According to r2SCAN+rVV10, a monoclinic Sc2Si2O7(010)/hexagonal BeO(10-10) junction has a separation work of 1.46 J m⁻², a shortest film–substrate distance of 1.67 Å and a dipole potential step across the interface of -1.58 eV.